When the (021) surface plane of LiMg3Ga3 (Cmcm, orthorhombic) is calculated with r²SCAN (remark: perhaps lowered by a distortion), the surface energy is 0.69 J/m².
We ran r2SCAN+U on orthoferrite samarium ferrite and found that its density is 7.22 g/cm³ and its energy above competing phases is -27 meV/atom. In the lab, it shows a density of 7.26 g/cm³ (orthorhombic).
When Bi4Ta2O11 (P-1, triclinic) is calculated with an optimally tuned hybrid (PBE-based), the tuned share of exact exchange at short range is 22.0 % and the spread of the Wannier function that it's tuned on is 1.15 Å².
We ran r²SCAN on La5Ir2O12 (C2/m, monoclinic) and found that its volume is 15.4 Å³ per atom.
We ran r2SCAN+rVV10 on La3InTe6 (P21212, orthorhombic) and found that its static dielectric constant is 20.5.
We ran r²SCAN on the (001) surface plane of perovskite holmium scandium oxide and found that its surface energy is 1.53 J/m².
When Cs2GeTe4 (Pnma, orthorhombic) is calculated with an optimally tuned hybrid with spin-orbit coupling, the computed band gap is 1.38 eV.
We ran r²SCAN on K2Te3O7 (P-1, triclinic) and found that its volume is 19.0 Å³ per atom.
When Pr2NiMnO6 (P21/c) is calculated with r2SCAN+U, at 300 K with vibrations, the volume at 300 K with vibrations by r2SCAN+U is 11.68 Å³ per atom.
When the (010) surface plane of ZnAlAsS (Pmn21, orthorhombic) is calculated with r²SCAN, the surface energy is 0.48 J/m².
When La3Ga3Al2SnO14 (P321, trigonal) is calculated with r2SCANh, of the electrons alone, at long wavelengths, the birefringence is 0.001 and the refractive index is 1.875.
When LiCo3Ga4 (Pmmm, orthorhombic) is calculated with r²SCAN, the largest atomic moment is 1.00 μB, the magnetisation is 0.00 T, the size of the spin polarisation at Fermi level is 0.00 % and the lead of parallel spins over the best other order is -5 meV per magnetic atom.
We ran HSE06 on ScTe5 (P-1) and found that its computed band gap is 0.69 eV.
We ran r2SCANh on Bi2TiO5 (Cmc21, orthorhombic) and found that its computed band gap is 3.87 eV.
When Pd2Al13 (I4/m, tetragonal) is calculated with r²SCAN, the computed band gap is 0.00 eV.
We ran r2SCAN+rVV10 on CuAlSiSe4 (I-4, tetragonal) and found that its volume is 22.8 Å³ per atom.
We ran r²SCAN on the (001) surface plane of Ruddlesden-Popper Sr3Fe2O6 and found that its ionization potential is 3.69 eV.
When Sr2ScTaO6 (P21/c, monoclinic) (temperature: 300, mass of: Ta, mass: 92.9) is calculated with Boltzmann equation in r2SCAN, with Ta's mass set to 92.9, the share of the lattice thermal conductivity that is tunnelling between modes at 300 K by the Boltzmann equation in r2SCAN, with one element's mass changed is 19.00 %, the share of the heat-carrying phonons' scattering that is by four-phonon collisions at 300 K by the Boltzmann equation in r2SCAN, with one element's mass changed is 12.0 %, the free path beyond which half of the heat is carried at 300 K by the Boltzmann equation in r2SCAN, with one element's mass changed is 16.3 nm, the lattice thermal conductivity along a at 300 K by the Boltzmann equation in r2SCAN, with one element's mass changed is 3.16 W/(m K), the lattice thermal conductivity along b at 300 K by the Boltzmann equation in r2SCAN, with one element's mass changed is 3.50 W/(m K) and the lattice thermal conductivity along c at 300 K by the Boltzmann equation in r2SCAN, with one element's mass changed is 3.29 W/(m K).
When YOsSi (Pnma, orthorhombic) is calculated with r²SCAN, the density is 9.51 g/cm³, the energy above competing phases is 30 meV/atom, the cohesive energy is 6.37 eV/atom and the states at Fermi level is 0.83 per eV per atom.
When Pt3S2 (R32, rhombohedral) is calculated with r²SCAN, the density is 12.62 g/cm³, the energy above competing phases is 393 meV/atom, the cohesive energy is 4.61 eV/atom and the states at Fermi level is 0.40 per eV per atom.
When the (010) surface plane of Ca3Ag6In5 (Immm, orthorhombic) is calculated with r²SCAN, the surface energy is 0.78 J/m².
When the (001) surface plane of CuAl3P2Te2 (P-4m2, tetragonal) is calculated with r²SCAN, the surface energy is 0.41 J/m².
When Ti3NbC (C2/m, monoclinic) is calculated with r²SCAN, the volume is 14.9 Å³ per atom.
When Zn2Si3O8 (P4332) is calculated with G0W0 with spin-orbit coupling, the computed band gap is 7.27 eV.
We ran Meep, on r2SCAN+rVV10 on LiSb2Te4 (R-3m) and found that its wire-grid extinction ratio at 193 nm is 5.1 dB and its wire-grid transmittance at 193 nm is 18 %.
We ran r²SCAN on Ca2Ga2O5 (Ima2, orthorhombic) and found that its electronic permittivity is 3.62, its lowest optical vibration is 114 cm⁻¹, its highest vibration at Γ, with the longitudinal shift is 757 cm⁻¹ and its polar coupling factor 1/ε∞ − 1/ε0 is 0.202.
We ran r2SCAN+rVV10 on Ca5In2Sb6 (Pbam, orthorhombic) and found that its volume is 30.2 Å³ per atom.
When Na3MoN3 (Cc, monoclinic) is calculated with a fit to the RPA's screening (on r2SCAN's bands), the inverse range of the screening is 1.20 Å⁻¹.
When CaGa2SnAs4 (I-42m, tetragonal) is calculated with HSEsol, the computed band gap is 0.85 eV.
When Sr2Zn3In (Cm) is calculated with r²SCAN, the phonon-limited resistivity at 300 K along the best direction is 34.80 μΩ cm.
We ran Boltzmann equation in the hybrid HSE06, with Ge's mass set to 47.9 on Ti3GeO8 (P2/m, monoclinic) (temperature: 300, grain: 20, mass of: Ge, mass: 47.9) and found that its mean lattice thermal conductivity in grains of 20 nm at 300 K by the Boltzmann equation in HSE06, with one element's mass changed is 3.88 W/(m K).
We ran HSE06 on Al6MoO12 (R-3, rhombohedral) and found that its computed least direct gap is 3.83 eV and its computed band gap with spin-orbit coupling is 3.74 eV.